Simulation summary

According to r2SCAN, an In atom (bonded to 5 O; to 6 O without the defect; 2.04 Å from the defect) at an O vacancy (charge +2; the missing O was bonded to 3 In; nearest metals In at 2.0 Å, In at 2.0 Å, In at 2.2 Å, In at 3.4 Å and In at 3.4 Å) in amorphous In-Zn oxide (In:Zn = 2:1) (remark: such values missed their lab check, which had only other elements; a learned potential made the glass) has a quadrupole coupling C_Q of ¹¹⁵In of -118 MHz and a field-gradient asymmetry η of 0.64. According to r2SCAN, an In atom (bonded to 7 O; to 6 O without the defect; 3.49 Å from the defect) at interstitial H (charge -1; as a hydroxyl; nearest metals In at 2.6 Å, In at 2.6 Å, In at 2.6 Å, Ga at 2.8 Å and In at 2.9 Å) in amorphous In-Ga oxide (In:Ga = 2:1) (remark: such values missed their lab check, which had only other elements; a learned potential made the glass; it may ionize in a larger cell; metals trap two of the electrons, and in HSE06 such forms are almost never as stable as charge +1) has a quadrupole coupling C_Q of ¹¹⁵In of -247 MHz and a field-gradient asymmetry η of 0.72.